Calculated properties

Formula	Symmetry	System	Theory	Remark	Result	measured
TiSiS4	P-4m2	-	SevenNet-l3i5+D3(BJ) (machine-learned potential)	-	stiffness matrix element C44 8.21 GPa; Poisson's ratio ν_H in the Hill approximation 0.267	-
CuAu-ordered GaAlAs2	P-4m2	+2% biaxial strain in the (001) plane	GGA-PBE	without LO-TO splitting	highest-frequency Γ mode without LO–TO splitting 347 cm^-1	-
Ta3Mo5Si8	#25	-	PET-OMat-S (machine-learned potential)	-	formation energy per atom -0.27 eV atom⁻¹	-
SiGe	#194	same cell size and shape as SiSn	GGA-PBEsol	-	stiffness matrix element C33 48.14 GPa; stiffness matrix element C44 15.08 GPa; Poisson's ratio ν_H in the Hill approximation 0.240; longitudinal sound velocity v_l (polycrystalline) 3.454 km s⁻¹; polycrystalline shear wave velocity 2.020 km s⁻¹; elastic Debye temperature θ_D 238.2 K	-
Ru4Pb3Si	#146	-	SCAN	-	formation energy per atom 0.31 eV atom⁻¹	-
SbNbC2	R3m	-	PBE+D3(BJ)	doubtful	mean clamped-ion dielectric constant 14.44; mean long-wavelength refractive index 3.800	-
Pb4SnSe5	R-3m	+0.5% biaxial strain in the (0001) plane	GGA-PBEsol	-	energy difference ΔE with respect to the unstrained lattice 0.304 meV per atom; half-trace of the in-plane stress tensor (compression negative) 0.367 GPa	-
Ag2In2IClBr2	#99	-	PBE0	-	computed lowest direct bandgap 3.253 eV	-
InGaAlP3	#44	under biaxial strain of +1.5% in the (001) plane	GGA-PBE	-	average electron effective mass 0.13 m_0	-
A15 Mo3Pt	-	-	GGA-PBE	-	ρ 12.76 g/cm^3; mean NN distance 2.578 Å; lattice parameter a 5.009 Å; average Pt-site bond length (12 nearest neighbors) 2.800 Å	a = 4.989 Å (A15)
Ge4SSe2Te	#6	[010] axis strained uniaxially by -2%	PBE0@PBE	-	computed energy gap 1.58 eV	-
4H-ZnS	-	input structure in space group P63mc	GGA-PBE	-	computed lowest direct bandgap 2.003 eV	band gap = 3.85 eV (4H)